[r2SCAN] Mg2TiO4 (magnesium orthotitanate) (space group No. 91): highest infrared-active longitudinal optical mode frequency = 782 cm^-1
[r2SCAN + spin-orbit coupling] Sr7Hf(BO3)6 (space group R-3), holes (remark: The holes are so heavy that they may hop rather than move in bands, which the calculation assumes): S (300 K, doping 1e+18 cm⁻³) = 765 uV/K, S (300 K, doping 1e+19 cm⁻³) = 567 uV/K, S (300 K, doping 1e+20 cm⁻³) = 368 uV/K, S (300 K, doping 1e+21 cm⁻³) = 164 uV/K
[HSE06 + spin-orbit coupling] monoclinic aluminum niobate, holes: S (600 K, doping 1e+18 cm⁻³) = 809 uV/K, S (600 K, doping 1e+19 cm⁻³) = 611 uV/K, S (600 K, doping 1e+20 cm⁻³) = 413 uV/K, S (600 K, doping 1e+21 cm⁻³) = 220 uV/K
[r2SCAN] PuYRb2O6 (space group No. 225): root-mean-square displacement of Rb along one axis at 0 K = 0.044 Å, root-mean-square displacement of Y along one axis at 0 K = 0.035 Å, root-mean-square displacement of Pu along one axis at 0 K = 0.024 Å, root-mean-square displacement of O along one axis at 0 K = 0.062 Å
[r2SCAN] Nb3S4 (space group No. 176), at 600 K: median free path of the heat carriers = 19 nm, median phonon group velocity (heat-carrying modes) = 2.8 km s⁻¹, median lifetime of heat-carrying phonons = 6.5 ps
[r2SCAN+rVV10] ZrLa2Se5 (space group No. 62), at 300 K: 3rd-order/2nd-order force ratio in percent for thermal displacements with classical statistics = 16, 4ph percentage of the scattering rate of heat-carrying modes = 10, percent of lattice heat conduction due to interband phonon tunneling = 17
[HSE06 + spin-orbit coupling] MnAlSi (space group I4mm), electrons: (PF/τ)_max (300 K, abs(S) ≥ 100 μV/K) = 25 ×10¹⁰ W/(m K² s)
[PBEsol + spin-orbit coupling] indium monotelluride-II: temperature coefficient of resistance (TCR) at 300 K = 0.34 % per K, resistivity ρ at T = 77 K = 4.1 μΩ cm, resistivity of a 8 nm nanowire along the most favorable of the three axes at 300 K = 28 μΩ cm, current-weighted electron mean free path at 300 K = 6.4 nm, Drude momentum relaxation time at 300 K = 5.6 fs, Wiedemann–Franz estimate of κe at T = 300 K = 39 W/mK
[HSE06 + spin-orbit coupling] CaSc2O4 (calcium scandate) (space group No. 227), electron carriers: S (300 K, doping 1e+18 cm⁻³) = -531 uV/K, S (300 K, doping 1e+19 cm⁻³) = -334 uV/K, S (300 K, doping 1e+20 cm⁻³) = -153 uV/K, S (300 K, doping 1e+21 cm⁻³) = -42 uV/K
[r2SCAN + spin-orbit coupling] InGeTe3 (space group P-31m), electrons (remark: The undoped crystal's own electrons and holes change the coefficient by 10 μV/K or more up to 10¹⁸ per cm³ at 600 K and up to 10¹⁹ at 900 K, and the second set's often at heavier doping and lower temperature too. Those values hang on the gap, and on giving electrons and holes the same relaxation time. r2SCAN usually makes a gap too narrow. HSE06 gives these bands a gap of 0.78 eV): maximum S²σ/τ at 300 K = 10 ×10¹⁰ W/(m K² s), maximum S²σ/τ at 600 K = 29 ×10¹⁰ W/(m K² s), maximum S²σ/τ at 900 K = 47 ×10¹⁰ W/(m K² s)
[r2SCAN + spin-orbit coupling] cubic zirconium oxysulfide, electron carriers: maximum S²σ/τ at 300 K = 19 ×10¹⁰ W/(m K² s), maximum S²σ/τ at 600 K = 42 ×10¹⁰ W/(m K² s), maximum S²σ/τ at 900 K = 58 ×10¹⁰ W/(m K² s)
[r2SCAN+U+rVV10] 1T-vanadium(II) chloride: V–Cl nearest-neighbor distance = 2.49 Å
[HSE06 + spin-orbit coupling] GaBiSe3 (space group No. 40): relaxation-time-normalized electrical conductivity of the undoped crystal at 900 K = 0.00065 ×10¹⁸ per Ω m s
[r2SCAN+rVV10] SnSr2GeSe4 (space group No. 10) (remark: has imaginary modes; without LO-TO splitting): maximum zone-center phonon frequency (no LO-TO splitting) = 168 cm^-1
[r2SCAN+rVV10] BiSb7Te12 (space group C2/m): vibrational free energy at 50 K = 14 meV atom⁻¹, vibrational free energy at 100 K = 5 meV atom⁻¹, vibrational free energy at 200 K = -28 meV atom⁻¹, vibrational free energy at 298 K = -73 meV atom⁻¹, vibrational free energy at 600 K = -256 meV atom⁻¹, vibrational free energy at 1000 K = -560 meV atom⁻¹
[HSE06 + spin-orbit coupling] TiAl2CaO6 (space group No. 15), holes (remark: The holes are so heavy that they may hop rather than move in bands, which the calculation assumes): maximum S²σ/τ at 300 K = 6.4 ×10¹⁰ W/(m K² s), maximum S²σ/τ at 600 K = 7.3 ×10¹⁰ W/(m K² s), maximum S²σ/τ at 900 K = 8.3 ×10¹⁰ W/(m K² s)